Calculated properties

| formula | space group | system | functional | surface formation energy [J/m2] |
|---|---|---|---|---|
| CsAlBr4 (cesium tetrabromoaluminate) | Pnma, orthorhombic | (100) surface, slab thickness = 12.6 Å | PBE | 0.04 |